Calculated properties

compound & symmetry & functional & compression modulus [GPa] \\
\hline
Al$_{4}$As$_{2}$Se$_{3}$ & Imm2, orthorhombic & r²SCAN & 47 \\
Ta$_{4}$C$_{3}$N & Pm-3m, cubic & GGA-PBEsol & 349 \\